DFT results

r2SCAN+rVV10 run on bare (110) face of RuAl, Cl atom (bonded to Al and 2 Ru of the surface; one of 3 alike) of reacted SiMeCl3 (split into CH3Si (on Al and Ru) and 3 × Cl (on Al and Ru)), coverage 1.00 per nm² (remark: other products may be lower) finished: chlorine–aluminum bond distance to the surface = 2.42 Å, shortest adsorbate–surface Cl–Ru distance = 2.49 Å, longest adsorbate–surface Cl–Ru bond = 2.50 Å, z coordinate relative to the highest non-hydrogen atom of the slab without adsorbate = 2.0 Å
r2SCAN+rVV10 run on low-cristobalite SiO₂(101) with surface Si–CH₃ species at an areal density of 4.9 nm⁻², Cl atom (bonded to Al) of intact adsorbed AlMe2Cl, coverage 0.61 per nm² finished: bond length d(Cl-Al) = 2.15 Å, z coordinate relative to the highest non-hydrogen atom of the slab without adsorbate = 0.9 Å
r2SCAN+rVV10 run on non-crystalline Al₂O₃ carrying 7.2 fluorine atoms per nm² of surface, Cl atom (bonded to Al, and to Al of the surface) of intact adsorbed AlCl3, coverage 0.90 per nm² (remark: one small patch, and a learned potential made the glass; the surface is metastable, as it has a lower form; a bond of the surface opens) finished: bond length d(Cl-Al) = 2.24 Å, chlorine–aluminum bond distance to the surface = 2.36 Å, z coordinate relative to the highest non-hydrogen atom of the slab without adsorbate = 0.6 Å
r2SCAN+rVV10 run on bare (101̄0) face of AlN, Cl atom (bonded to Al of the surface) of reacted HCl (split into Cl (on Al) and H (on N)), coverage 1.08 per nm² (remark: other products may be lower) finished: chlorine–aluminum bond distance to the surface = 2.14 Å, z coordinate relative to the highest non-hydrogen atom of the slab without adsorbate = 2.2 Å
r2SCAN+rVV10 run on bare Cu(111) surface, Cl atom (bonded to Al) of intact adsorbed AlCl3, coverage 1.14 per nm² finished: bond length d(Cl-Al) = 2.11 Å, z coordinate relative to the highest non-hydrogen atom of the slab without adsorbate = 3.3 Å
r2SCAN+rVV10 run on β-Si3N4(0001) with 6.0 NH2 and 6.0 NH per nm², Cl atom (in AlClH2N; bonded to Al; accepting an H bond from N) of the adsorbed product of the step N-AlMeCl* + NH3 → N-AlCl(NH2)* + CH4 (earlier: AlMe2Cl monomer binds at N-H and loses Me as CH4), coverage 0.67 per nm² (remark: the product may have lower forms) finished: bond length d(Cl-Al) = 2.23 Å, length of the hydrogen bond accepted from nitrogen, measured between H and the acceptor = 2.40 Å, z coordinate relative to the highest non-hydrogen atom of the slab without adsorbate = 2.0 Å